First-principles data

Formula, Space group, Case, Theory, Remark, Result
Ni2Pd2Fe3, "P-1, triclinic", -, PBEsol+DMFT, -, maximum dynamically screened moment of a d shell in the paramagnetic state 2.462 μB; largest instantaneous d-shell moment m_inst 2.722 μB
Ni2V4P3, "Amm2, orthorhombic", -, MACE-MPA-0 (machine-learned potential), without LO-TO splitting, highest Γ-point phonon frequency 375 1/cm
Cr3Nb4, "P6/mmm, hexagonal", -, PBEsol, -, density of states N(E) averaged over approximately E_F ± 0.4 eV 1.020 states/eV per atom
germanium monoxide, -, "substitutional As impurity at the O site in a sheet, doped with 6.25% arsenic", r²SCAN, -, electron work function 5.16 eV
AlCo3Ti2, "Cmmm, orthorhombic", "(100) slab, 4.1 Å thick layer", r²SCAN+rVV10, doubtful, computed band-gap energy 0.00 eV
BaHf4S8, R-3m, "neutral Hf vacancy (site 2 of 2), 26-atom cell, from the pure elements", PET-OMat-S (machine-learned potential), -, E_form 5.62 eV
CoRh4, "C2/m, monoclinic", "(001) slab, 16.8 Å thick layer", PBEsol, -, surface energy per unit area 2.72 J m⁻²
RhRu4Sc5, "P4/mmm, tetragonal", "(101) slab, 9.3 Å thick layer", r²SCAN, -, average nearest-neighbor distance 2.652 Å; slab thickness between the outermost nuclei 8.546 Å; shortest interatomic contact 2.475 Å
Pd2LaGeSb, "P4/nmm, tetragonal", "(110) slab, 6.7 Å thick layer", r²SCAN, -, surface energy per unit area 1.15 J m⁻²
Ni2CoW2Si4, "Imm2, orthorhombic", -, optB88-vdW, -, density of states N(E) averaged over approximately E_F ± 0.4 eV 0.515 states/eV per atom
Mg5P8, "C2/m, monoclinic", -, mBEEF, -, computed largest E_g near the Fermi energy 0.958 eV; computed E_LUMO − E_HOMO 0.958 eV
MnSnSe4, P2/m, -, rVV10, -, lowest zone-center optical phonon frequency (negative if imaginary) 66.60 1/cm
wurtz-stannite CdAg2GeS4, -, "substitutional Mo impurity at the Ag site, 1/8 substitution", LDA, doubtful: it includes the strain energy of another functional's geometry, substitution energy E_sub 1.77 eV
AlCo2Si, -, "film with its surfaces parallel to the (110) planes, ca. 8 Å thick, in the ordered crystal's own setting", r²SCAN, "doubtful: the cells may be in different spin or electronic states, so their differences needn't come from the stated change", electron work function 5.00 eV
Mg15Y, P-6m2, "Pb substituting for Mg (site 1 of 5), 1 in 45", PET-OMat-S (machine-learned potential), -, substitution energy E_sub -0.31 eV
Bi2MgTe4, "R-3m, rhombohedral", "two-dimensional crystal, 2 layers thick", rVV10, -, ionization potential (IP) 5.06 eV
BiCuTlCl6, "C2, monoclinic", "(100) slab, 13.8 Å thick layer", HSE06, -, EA 5.35 eV
cubic niobium-tin, -, "substitutional Cd impurity at the Nb site, 1/24 substitution", PBEsol, -, density of states N(E) averaged over approximately E_F ± 0.4 eV 0.939 states/eV per atom
Sn2Ge2SeSTe2, "Pm, monoclinic", -, r²SCAN+rVV10, -, "reciprocal of the direction-averaged inverse hole effective mass 0.261 mₑ; E_mix (ref. SnGeSTe and SnGeSeTe, both Pm) 5.581 meV per atom"
Sn2Cd2Rb3Cs, "Pm, monoclinic", "neutral Sn-site vacancy (8-fold site), supercell size: 32 atoms", r²SCAN, "doubtful: the moment doesn't fit the electron count, so bands are partly filled on this k-mesh", computed largest E_g near the Fermi energy 0.258 eV; computed E_LUMO − E_HOMO 0.000 eV
Ga3IrY2, "P63/mmc, hexagonal", "substitutional Al impurity at the Ga site, 1/18 substitution", PBEsol, -, substitution energy E_sub -0.02 eV
MnP-type nickel monosilicide, -, "(001) slab, 5.5 Å thick layer", r²SCAN, -, average nearest-neighbor distance 2.224 Å; slab thickness between the outermost nuclei 3.926 Å; shortest interatomic contact 2.196 Å
dinickel silicide, "Pmmn, orthorhombic", "(010) slab, 9.4 Å thick layer", r²SCAN, -, density of states N(E) averaged over approximately E_F ± 0.2 eV 0.609 states/eV per atom
GaInPAs, "R3m, rhombohedral", "neutral P-site vacancy (site 2 of 4), vs. pure elements, 48 atoms/cell", r²SCAN+D3(BJ), doubtful: it includes the strain energy of another functional's geometry, E_form 2.86 eV
monoclinic tantalum ditelluride, "C2/m, monoclinic", -, r²SCAN+D3(BJ)-ATM+SOC, -, density of states N(E) averaged over approximately E_F ± 0.4 eV 0.371 states/eV per atom
SnAg2BeS4, "I-4, tetragonal", -, MS0, doubtful, reciprocal of the direction-averaged inverse hole effective mass 0.724 mₑ
Al8GaInP8Sb2, "C2, monoclinic", -, GW (G₀W₀@r²SCAN), -, computed band-gap energy 1.16 eV
Sn4ZnRh2, "R-3m, rhombohedral", "substitutional Cu impurity at the Zn site, 1/4 substitution", AM05, doubtful: it includes the strain energy of another functional's geometry, substitution energy E_sub 0.41 eV
WCuAl, P3112, "(0001) surface, 10.6 Å film", HSE06, -, density of states N(E) averaged over approximately E_F ± 0.2 eV 0.467 states/eV per atom
Mo2TaTi2, "R-3m, rhombohedral", -, MACE-MPA-0 (machine-learned potential), without LO-TO splitting, highest Γ-point phonon frequency 235 1/cm
terbium oxytelluride, "I4/mmm, tetragonal", "(101) slab, 3.7 Å thick layer", HSE03, -, magnetization M 2.40 Bohr magnetons per atom
RbSmC2O6, C2/c, "(001) surface, 10.0 Å film", PBEsol, -, density of states N(E) averaged over approximately E_F ± 0.2 eV 0.728 states/eV per atom; spin polarization near E_F 100 %; largest atomic spin magnetic moment 5.019 μB